Computed values

CaGa2Si2 [I4/mmm] by PBE (remark: doubtful: the cell and its end members may not have kept one structure) => ΔE_mix vs. C2/m CaGa4 and C2/m CaSi4 64.19 meV per atom